Simulation summary

rhombohedral Sr₂PdAl (#160)
functional: r2SCAN
formation energy per atom: -0.50 eV atom⁻¹

BaOsFeO6 (P312), neutral Ar interstitial, 27-atom cell, from the pure elements
functional: PBEsol
remark: doubtful
defect formation enthalpy ΔHf: 2.69 eV

Pt2Ni8Ga (C2/m)
functional: HSEsol
net spin moment: 0.62 μ_B/atom

orthorhombic Rb₂AgVSe₄ (#70), (100) slab, film thickness 4.4 Å
functional: HISS
ionization potential: 5.19 eV

tetragonal PbTiO3 (P4mm), Ru substituting for Pb, 1 in 8
functional: WC
total magnetic moment per cell: 2 μ_B
highest spin moment of any atom: 1.196 μ_B

tetragonal SrCr₂P₂ (#139), La_Sr, 1 in every 5 substituted
functional: SevenNet-0 (machine-learned potential)
energy of substitution: -0.53 eV

tetragonal PdAuIn₂ (#123)
functional: PET-OMAD-S (machine-learned potential)
second-order elastic constant C44: 18.86 GPa
Poisson's ratio from the Hill-averaged bulk and shear moduli: 0.454
aggregate compressional wave velocity VP: 3.151 km s⁻¹
transverse wave speed cT in a polycrystalline solid: 0.918 km s⁻¹
θD from elastic constants: 118.2 K

hexagonal ordered TaW₀.₅Mo₀.₅Se₄ (#187)
functional: PBEsol
density of electronic states g(E) within roughly 0.4 eV on either side of the Fermi level: 0.374 states/eV per atom

tetragonal Ti₄AgAl₅ (#123), (110) slab, film thickness 6.0 Å
functional: r2SCAN+D3(BJ)
surface formation energy: 2.03 J/m2

tetragonal ordered Cs₀.₅K₀.₅MgAs (#99)
functional: HSE06
bulk modulus K: 20 GPa

La4Sc (I4/mmm), (101) surface, 10.7 Å film
functional: LDA
remark: doubtful: it includes the strain energy of another functional's geometry
surface formation energy: 1.05 J/m2

tetragonal ordered Mg₀.₅Cd₀.₂₅Hg₀.₂₅Se (#82)
functional: PET-OMAD-S (machine-learned potential)
volume per atom: 27.3 Å^3/atom

monoclinic Ti₈ZnSb₂ (#12)
functional: r2SCAN
a: 14.94 angstrom
unit-cell parameter b: 4.016 angstrom
unit cell dimension c: 6.940 angstrom
ρ: 5.925 g cm⁻³
avg. NN distance rNN: 2.773 angstrom
conventional unit cell angle β: 111.4 °

tetragonal ordered AgCl₀.₅Br₀.₅ (#122), (110) slab, film thickness 4.2 Å
functional: MS2
ionization potential: 6.17 eV

orthorhombic BaCa₂Ti₃F₁₈ (#71)
functional: HSE06
theoretical bandgap energy: 6.76 eV

monoclinic NbTi₃O₈ (#8), P_O (site 3 of 8), 1 in every 24 substituted
functional: SevenNet-0 (machine-learned potential)
energy of substitution: 6.12 eV

monoclinic Zr₂TiS₃Se₃ (#8), 2D sheet, 1-layer slab
functional: HSE06+D3
ionization potential: 6.19 eV

monoclinic Al₂NP (#8)
functional: MACE-MPA-0+D3(BJ) (machine-learned potential)
formation energy per atom: -0.92 eV atom⁻¹

Mn2AlB2 (P4/mbm), Ti substituting for Mn, 1 in 12
functional: PET-OMat-S (machine-learned potential)
energy of substitution: 0.12 eV

orthorhombic BaScAgS₂Se (#63)
functional: MS-B86bl
CBM effective mass: 0.94 m_0

tetragonal TiIr₂In (#139), In_Ti×, 32-atom host supercell, chemical potentials taken from the elemental phases
functional: HSE06
remark: doubtful: it includes the strain energy of another functional's geometry
defect formation enthalpy ΔHf: 2.29 eV

orthorhombic HfTi₂N₄ (#63), V_N× (next to 4 Ti), 42-atom host supercell, chemical potentials taken from the elemental phases
functional: r2SCAN
defect formation enthalpy ΔHf: 2.06 eV

MoCo3 (Pmmn), (100) surface, 8.0 Å film
functional: optPBE-vdW
net spin moment: 0.46 μ_B/atom

chalcopyrite CuAlTe₂, Hf_Al, 25% Hf doping
functional: HSE06
a: 6.089 angstrom
unit cell dimension c: 12.30 angstrom
mean dopant-site bond length (CN = 4): 2.778 angstrom
change in cell volume per atom: 3.026 %

tetragonal Sr₅MgIn₄ (#123), (110) slab, film thickness 11.4 Å
functional: HSE12s
remark: doubtful: it includes the strain energy of another functional's geometry
surface formation energy: 0.53 J/m2

trigonal CrWCN (#156), O_N, 1 in every 9 substituted
functional: LDA
remark: doubtful: it includes the strain energy of another functional's geometry
energy of substitution: 0.91 eV

hexagonal Zr₂Cr₃Si (#194), Ti_Cr, 1 in every 18 substituted
functional: HSE06
energy of substitution: -0.56 eV

rhombohedral SnSi₃C (#160)
functional: r2SCAN+SOC
density of electronic states g(E) within roughly 0.4 eV on either side of the Fermi level: 0.131 states/eV per atom

monoclinic FePt₃Ga (#15), (001) slab, film thickness 8.7 Å
functional: r2SCAN+rVV10
density of electronic states g(E) within roughly 0.2 eV on either side of the Fermi level: 0.535 states/eV per atom
spin polarisation near the Fermi level: -23.46 %
highest spin moment of any atom: 3.543 μ_B

monoclinic In₆TeS₃Se₂ (#8), 2D sheet, 1-layer slab
functional: r2SCAN+D3(BJ)
formation energy per atom: -0.60 eV atom⁻¹

cubic Pd₃Te₄ (#227)
functional: HSE12s
bulk modulus K: 82 GPa

monoclinic ordered ZnS₀.₂₅Se₀.₇₅ (#8), S_Se× (site 2 of 3), 32-atom host supercell, chemical potentials taken from the elemental phases
functional: PBEsol
defect formation enthalpy ΔHf: -0.30 eV